Computed values

At the r2SCAN level, CaLi3LuN4Si (space group P2_1/m, no. 11) shows a mass per unit volume of 4.94 g/cm^3, an energy relative to competing phases of 21 meV per atom and a cohesion energy of 4.74 eV atom⁻¹.

At the r2SCAN+rVV10 level, CsGe2Ni3Si2 (space group R-3m, no. 166) shows a mass per unit volume of 5.69 g/cm^3, an energy relative to competing phases of 138 meV per atom, a cohesion energy of 4.43 eV atom⁻¹ and a N(EF) of 0.33 per eV per atom.

At the r2SCAN level, the (10-1) surface of Mo2P (space group P21/m) shows a γ_surf of 2.41 J/m².

At the PBEsol level, Ge2InRh2 (space group P-3m1, no. 164) shows a K0 of 142 GPa.

According to r2SCANh, Ca7O48Ta16Te (space group Cm, no. 8) has a net spin moment of 0.00 μB/atom.

According to rev-vdW-DF2, AsNaPtS2 (space group Cmc2_1, no. 36) has an average volume per atom of 20.8 Å³ per atom.

At the r2SCAN+rVV10 level, ordered Mg0.2Cd0.8O (space group I4/mmm, no. 139) shows a modulus of rigidity of 61 GPa and a modulus of elasticity in tension of 162 GPa.

At the vdW-DF3-opt2 level, K2Mo3S13 (space group P31m, no. 157) shows a ΔEf of -0.62 eV atom⁻¹.

According to r2SCAN, I6IrNaPb (space group P312, no. 149) has a ΔEf of -0.63 eV atom⁻¹.

According to r2SCAN, Al4Ba6IrO15Sc (space group Pc, no. 7) has a ΔEf of -3.00 eV atom⁻¹.

At the a search for hops corrected in HSE06 (with a learned potential, which alone relaxed some or all structures) level, LuO3Sc (space group P6_3cm, no. 185) (ion: Cu, by: interstitial, directions: 1) shows a HSE06 diffusion barrier for interstitial copper along the most favourable path of 0.69 eV.

According to HSE06, LiSrSb (space group Pnma) has a theoretical minimum direct band gap of 1.21 eV and a theoretical band gap with SOC of 1.03 eV.

According to HSE06 with spin-orbit coupling where it matters, averaged at 300 K, over all directions, As4CdSi2Zn (space group I-4, no. 82) has a direction-averaged hole mass from HSE06 of 0.44 mₑ.

According to r2SCAN, a (0 0 1)-oriented surface of Hf3Hg3Os4Zr3 (space group I4mm, no. 107) (slab: large) has an adsorption energy E_ads of H at the r2SCAN level of 0.46 eV.

At the r2SCAN level, Cu6Ga4HfZn2 (space group Immm, no. 71) shows a net spin moment of 0.00 μB/atom.

At the r2SCAN level, In5IrLa3 (space group P-62m, no. 189) shows a ΔEf of -0.72 eV atom⁻¹.